Computed values

CoMn2Pd2 (I4/mmm, no. 139)
functional: DFT (r2SCAN)
remark: the magnetic order is undecided
net spin moment: 0.00 μB/atom

Ca2Co12P7 (P-6, no. 174)
functional: DFT (r2SCAN)
net spin moment: 0.36 μB/atom

In3NiO6 (P-31m, no. 162)
functional: r2SCAN+U
net spin moment: 0.00 μB/atom

S2SrZn (Cmc21, no. 36)
functional: DFT (r2SCAN)
net spin moment: 0.00 μB/atom

Sr2Mg3O5 (Cmcm)
functional: DFT (r2SCAN)
net spin moment: 0.00 μB/atom

Fe3LuMoY (P63mc, no. 186)
functional: DFT (r2SCAN)
net spin moment: 0.00 μB/atom

SiSO4 (P21)
functional: r2SCAN+rVV10
net spin moment: 0.00 μB/atom

CaN2Ni (Ibam, no. 72)
functional: DFT (r2SCAN)
remark: the magnetic order is undecided
net spin moment: 0.01 μB/atom

Bi2CaO6Si (P1, no. 1)
functional: DFT (r2SCAN)
net spin moment: 0.00 μB/atom

BaMnO2 (I-42d)
functional: DFT (r2SCAN)
net spin moment: 0.00 μB/atom

AlCr2SnTi4 (I-42d, no. 122)
functional: DFT (r2SCAN)
net spin moment: 0.11 μB/atom

AlAsBeTe (R3m, no. 160)
functional: r2SCAN+rVV10
net spin moment: 0.00 μB/atom

O3SnZr (R-3c, no. 167)
functional: r2SCAN+rVV10
net spin moment: 0.00 μB/atom

As2S2Sr5 (P21/c, no. 14)
functional: r2SCAN+rVV10
net spin moment: 0.00 μB/atom

CrGaGeS5 (P3m1, no. 156)
functional: r2SCAN+rVV10
remark: the magnetic order is undecided
net spin moment: 0.26 μB/atom

Y3Ni6N (P21/m)
functional: DFT (r2SCAN)
remark: the magnetic order is undecided
net spin moment: 0.09 μB/atom

Ca4LiN4Ni3 (Pccm, no. 49)
functional: DFT-PBEsol
remark: the magnetic order is undecided
net spin moment: 0.00 μB/atom

CuCrTiO4 (C2/m)
functional: r2SCAN+U
net spin moment: 0.00 μB/atom

MoMnC (Fdd2)
functional: DFT-PBEsol
net spin moment: 0.00 μB/atom

GaNb3N6 (P21/m)
functional: DFT (r2SCAN)
net spin moment: 0.00 μB/atom

CaBi2TeSe3 (R3m)
functional: DFT (r2SCAN)
net spin moment: 0.00 μB/atom

Cr2Be (I4/mcm)
functional: DFT (r2SCAN)
net spin moment: 0.00 μB/atom

O6Sc2V3 (Pnma, no. 62)
functional: r2SCAN+U
net spin moment: 0.00 μB/atom

AlAs (aluminum arsenide)
functional: DFT (r2SCAN)
net spin moment: 0.00 μB/atom

TiIr2O7 (C2/c)
functional: r2SCAN+rVV10
net spin moment: 0.00 μB/atom

Ni3Mo7O20 (Cmmm)
functional: r2SCAN+U
net spin moment: 0.07 μB/atom

BiCs3PtSr (Pmn21, no. 31)
functional: DFT (r2SCAN)
net spin moment: 0.00 μB/atom

CoNaNiO6V (C2, no. 5)
functional: r2SCAN+U
net spin moment: 0.30 μB/atom

Mn2Ni4Al3 (I4/mmm)
functional: DFT (r2SCAN)
net spin moment: 0.00 μB/atom

BaMgMoO5 (P-1, no. 2)
functional: DFT (r2SCAN)
net spin moment: 0.00 μB/atom

BaCa4Te5 (I4/mmm)
functional: r2SCAN+rVV10
net spin moment: 0.00 μB/atom

Ta2O3I4 (C2/m)
functional: r2SCAN+D4
net spin moment: 0.00 μB/atom